DFT results

Formula, Symmetry, Theory, Formation enthalpy [eV atom⁻¹]
BGaP2, P3m1, MACE-MPA-0 (machine-learned potential), -0.1